am-Ga2O3, O atom (bonded to 3 Ga; 2.91 Å from the defect) at an O vacancy (charge +2; the missing O was bonded to 3 Ga; nearest metals Ga at 1.7 Å, Ga at 2.0 Å, Ga at 2.0 Å, Ga at 3.0 Å and Ga at 3.5 Å) / LAK on r2SCAN geometries (remark: such values missed their lab check; a learned potential made the glass; includes a lasting rearrangement of the glass) / ¹⁷O quadrupolar coupling constant C_Q: 6.10 MHz
a-In–Ga–Zn–O with cation ratio In:Ga:Zn = 2:1:2, O atom (bonded to 3 In; 2.78 Å from the defect) at interstitial H (charge -1; as a hydroxyl; nearest metals Zn at 2.4 Å, Ga at 2.5 Å, Ga at 2.6 Å, In at 2.8 Å and Ga at 2.8 Å) / HSE06 on r2SCAN geometries (remark: such values missed their lab check; a learned potential made the glass; the structure isn't a minimum in HSE06; it may ionize in a larger cell; metals trap two of the electrons, and in HSE06 such forms are almost never as stable as charge +1; includes a lasting rearrangement of the glass) / ¹⁷O quadrupolar coupling constant C_Q: 5.55 MHz
a-In–Ga–Zn–O with cation ratio In:Ga:Zn = 1:1:2, O atom (bonded to 4 Zn at 1.93 to 2.10 Å), defect-free, quenched sample 5 / r2SCAN with semicore states (remark: such values missed their lab check; a learned potential made the glass) / ¹⁷O quadrupolar coupling constant C_Q: 2.71 MHz
a-InGaZnO4 (cooling rate 3 K/ps), O atom (bonded to 2 Ga and 1 Zn at 1.86 to 1.94 Å), defect-free, quenched sample 1 / LAK on r2SCAN geometries (remark: such values missed their lab check; a learned potential made the glass) / ¹⁷O quadrupolar coupling constant C_Q: 4.14 MHz
a-In–Ga–Zn–O with cation ratio In:Ga:Zn = 3:1:1, O atom (bonded to 4 In; 3.49 Å from the defect) at an O vacancy holding two H (charge +2; as one H on metal and a hydroxyl; the missing O was bonded to 3 In; nearest metals In at 1.8 Å, In at 2.5 Å, In at 2.7 Å, Zn at 3.3 Å and In at 3.5 Å) / HSE06 on r2SCAN geometries (remark: such values missed their lab check; a learned potential made the glass) / ¹⁷O quadrupolar coupling constant C_Q: -2.58 MHz
amorphous InZnO_x (In/Zn = 1/1), O atom (bonded to 3 In and 1 Zn; 3.24 Å from the defect) at an O vacancy (charge 0; the missing O was bonded to 1 In and 3 Zn; nearest metals Zn at 1.5 Å, Zn at 1.7 Å, Zn at 1.7 Å, Zn at 2.7 Å and In at 3.0 Å) / HSE06 on r2SCAN geometries (remark: such values missed their lab check; a learned potential made the glass; it may ionize in a larger cell; includes a lasting rearrangement of the glass) / ¹⁷O quadrupolar coupling constant C_Q: -2.69 MHz
a-In–Ga–Zn–O with cation ratio In:Ga:Zn = 1:1:4, O atom (bonded to 1 Ga and 3 Zn; 3.46 Å from the defect) at an O vacancy holding one H (charge -1; as H on metal; the missing O was bonded to 4 Zn; nearest metals Zn at 1.5 Å, Zn at 1.7 Å, In at 2.1 Å, Zn at 2.7 Å and Zn at 3.3 Å) / LAK on r2SCAN geometries (remark: such values missed their lab check; a learned potential made the glass; it may ionize in a larger cell; metals trap two of the electrons, and in HSE06 such forms are almost never as stable as charge +1) / ¹⁷O quadrupolar coupling constant C_Q: 2.19 MHz
amorphous In-Ga-Zn oxide (In:Ga:Zn = 10:1:1), O atom (bonded to 1 In and 2 Ga at 1.90 to 2.08 Å), defect-free, quenched sample 3 / r2SCAN (remark: such values missed their lab check; a learned potential made the glass) / ¹⁷O quadrupolar coupling constant C_Q: 4.02 MHz / EFG asymmetry parameter η: 0.43
a-In–Ga–Zn–O with cation ratio In:Ga:Zn = 4:2:3, O atom (bonded to 2 In, 1 Ga and 1 Zn; 3.45 Å from the defect) at interstitial H (charge +1; as a hydroxyl; nearest metals Zn at 2.5 Å, Zn at 2.5 Å, In at 2.5 Å, Ga at 2.8 Å and Ga at 2.8 Å) / r2SCAN (remark: such values missed their lab check; a learned potential made the glass; the sign means little, as η is near 1) / ¹⁷O quadrupolar coupling constant C_Q: -2.34 MHz / EFG asymmetry parameter η: 0.90
a-In–Ga–Zn–O with cation ratio In:Ga:Zn = 1:2:1, O atom (bonded to 2 Ga and 1 Zn; 3.87 Å from the defect) at interstitial H (charge -1; as a hydroxyl; nearest metals In at 2.6 Å, Ga at 2.6 Å, In at 2.6 Å, Ga at 2.9 Å and Ga at 3.3 Å) / r2SCAN (remark: such values missed their lab check; a learned potential made the glass; metals trap two of the electrons, and in HSE06 such forms are almost never as stable as charge +1; includes a lasting rearrangement of the glass; the sign means little, as η is near 1) / ¹⁷O quadrupolar coupling constant C_Q: 3.86 MHz / EFG asymmetry parameter η: 0.94
a-In–Ga–Zn–O with cation ratio In:Ga:Zn = 1:3:2, O atom (bonded to 2 Ga and 1 Zn; 3.30 Å from the defect) at interstitial H (charge -1; as a hydroxyl; nearest metals Ga at 2.4 Å, Ga at 2.4 Å, In at 2.6 Å, In at 2.6 Å and Ga at 3.0 Å) / LAK on r2SCAN geometries (remark: such values missed their lab check; a learned potential made the glass; it may ionize in a larger cell; metals trap two of the electrons, and in HSE06 such forms are almost never as stable as charge +1) / ¹⁷O quadrupolar coupling constant C_Q: 3.85 MHz